tetragonal Fe₄PtPd₂Ni₃ (P4mm) by r²SCAN -> lowest zone-center optical phonon frequency (negative if imaginary) 48.13 1/cm